Simulation summary

The (001) surface of TlBi (P21/m) was studied in r²SCAN, where its work function φ equals 3.60 eV. As2 Ge4 Ni1 (120) (Pnma, no. 62) (nonmagnetic calculation) was studied in r²SCAN, where its work function φ equals 4.70 eV. Al1 Ir1 Si1 (211) (Cmce, no. 64) was studied in r²SCAN, where its work function φ equals 4.68 eV. The (221) surface of CsKAs (P4/mbm) was studied in r2SCAN+rVV10, where its work function φ equals 2.12 eV.